- α-cristobalite SiO2(101) surface with 4.9 single silanol groups per nm², band of the Hf-O stretch of OH bonded to Hf (mixed with the motion of the slab's own bonds; Hf-O stretch of O bonded to Hf and Si; 2 modes per cell) at the reacting site after the step O-Hf(C5H5)2Cl* + H2O → O-Hf(C5H5)2(OH)* + HCl (earlier: HfCp2Cl2 binds at O-H and loses Cl as HCl), supercell cross-section 1.6 nm²: rev-vdW-DF2 (remark: such values missed their lab check in r2SCAN+rVV10; the product may have lower forms; less sure, as it couples to atoms that were held) harmonic wavenumber (intensity-weighted mean) 540 cm-1